Ge(100)-(2×1), with one H on each dimer atom, etch step (*Ge)2(*GeH)GeH + H2O(g) + H2O(g) → (*Ge)(*GeH)GeH(OH) + *GeH + H2O(g) (H2O breaking the Ge-Ge back bond, with a second H2O as the proton's relay), 1.28 nm² cell | r²SCAN+rVV10 | Ge-O distance at the transition state (a bond that the reaction forms) 1.88 Å | O-H distance at the transition state (a bond that the reaction forms) 1.06 Å | Ge-H distance at the transition state (a bond that the reaction forms) 1.85 Å | O-H distance at the transition state (a bond that the reaction breaks, shorter of two) 1.21 Å | O-H distance at the transition state (a bond that the reaction breaks, longer of two) 1.42 Å | Ge-Ge distance at the transition state (a bond that the reaction breaks) 3.55 Å